Computed values

cubic KCl (100) with a Chevrel-phase Mo<sub>3</sub>Te<sub>4</sub> (10-11) overlayer
functional: r2SCAN+rVV10
remark: this method failed a lab check: work of separation
work of separation W<sub>sep</sub>: 0.267 J m⁻²